First-principles data

the Zr adatom on Si-terminated C49 ZrSi2(130), ideal cut, lowest-energy termination by r2SCAN (remark: not checked against measurements; its lowest form is Si vacancy plus Si adatom plus Zr adatom; may depend on the cell's size; uses lower magnetic states in which it wasn't relaxed; this ideal face wouldn't be stable in equilibrium) -> effective formation energy (against the bulk, stoichiometric crystal at 300 °C) 1.68 eV